Simulation summary

When CaNb2Se6 (C2/m) is calculated with DFT (r2SCAN), the formation energy per atom is -1.01 eV/atom. We ran hybrid DFT (HSE06) on HfAgSi2 (P4/nmm) and found that its G_VRH is 76.02 GPa, its Young's modulus E in the Hill approximation is 190.7 GPa, its C11 is 223.6 GPa, its C12 is 116.2 GPa, its C13 is 80.74 GPa and its C33 is 178.7 GPa. We ran DFT-PBEsol on RbPdAu3C6N6 (P312) and found that its formation energy per atom is 0.37 eV/atom. When Ni5CuAl4 (P4/mmm) is calculated with DFT-PBEsol (remark: doubtful), the average DOS within approximately ±0.2 eV of the Fermi level is 0.493 states/eV per atom.